DFT results

| Compound | Symmetry | Method | Bulk modulus K [GPa] |
|---|---|---|---|
| Mn5Fe intermetallic | C2/m | r2SCAN | 89 |